1. Cu8 Pb1 Pt6 Sn1 (#2): vdW-DF-cx (remark: doubtful: it includes the strain energy of another functional's geometry) ΔH_mix relative to Pt₃Cu₄Sn (C2/m) and Pt₃Cu₄Pb (C2/m) 1.189 meV per atom